Simulation summary

MACE-MPA-0 (machine-learned potential) predicts that rhombohedral La2PtSnO6 (R-3, #148) (remark: without LO-TO splitting) has a highest optical phonon frequency at Γ of 526 cm⁻¹.